- Al(C2H5)I(ads) → AlI(ads) + C2H5(ads) on Al/Cu-terminated θ CuAl2(101): rev-vdW-DF2 (remark: this method puts whole depositions too far uphill) energy change of the surface reaction, each species adsorbed on its own 0.14 eV
- N2O* → N2* + O* on acac-precovered Rh(111) (1.9 acac/nm²), 1.57 nm² cell, acac: acetylacetonate: r2SCAN+rVV10//rev-vdW-DF2 (remark: not checked against measurements; the slab's lower magnetic state isn't used) energy change of the surface reaction, each species adsorbed on its own -2.66 eV
- α-cristobalite SiO2(101) with 4.9 single silanols per nm², reaction O-GaEt2* + H → O-GaEt(CH2CH2)* + H2 (hydrogen abstraction by a radical; following O-H* + GaEt3 → O-GaEt2* + C2H6; the grafted Ga is bonded to one O and one OH of the surface), 1.63 nm² cell: HSE06-D3(BJ)//r2SCAN+rVV10 (remark: not checked against measurements) E_rxn (non-interacting reactants to non-interacting products) -0.19 eV, energy of reaction with all products still adsorbed, relative to the isolated reactants -0.22 eV, volatile by-product desorption energy 0.04 eV
- the reaction Si2H6* + F* → SiH3SiH2* + HF* on Ru/Si-terminated CsCl-type RuSi(110) precovered with 12.3 F per nm², 0.97 nm² cell: r2SCAN+rVV10//rev-vdW-DF2 (remark: not checked against measurements; the surface itself rearranges; the layer rearranges into a lower form than its reference; an adsorbed state may be short-lived; it may split as it lands; a pose with a barely broken bond is lower; an adsorbate has partly split; the layer has a lower arrangement that the search missed; may include a further rebuilding of the surface) energy change of the surface reaction, each species adsorbed on its own -0.69 eV